Within r2SCAN, BaSnS₃ in P2₁2₁2₁ is found to have a hole self-trapping energy of 0.419 eV and an energy of the self-trapped hole level above the valence band maximum of 1.24 eV. CuMg₂InS₄ in Pmn2₁ was studied in r2SCAN, where its hole self-trapping energy equals 0.04 eV and its energy of the self-trapped hole level above the valence band maximum equals 0.15 eV. MgHg4Te5 in I-4 was studied in r2SCAN+rVV10 (remark: no self-trapped carrier was found), where its hole self-trapping energy equals 0.00 eV. Within r2SCAN+rVV10, ordered Mg₀.₈Zn₀.₂O in I4/m is found to have a hole self-trapping energy of 0.48 eV and an energy of the self-trapped hole level above the valence band maximum of 1.16 eV.